DFT results

We ran LAK on r2SCAN geometries on an In atom (bonded to 4 O at 2.04 to 2.08 Å) in a-InGaZnO4 (cooling rate 270 K/ps) (defect-free quenched configuration #5) (remark: such values missed their lab check, which had only other elements; a learned potential made the glass) and found that its quadrupole coupling constant C_Q of ¹¹⁵In is -279 MHz.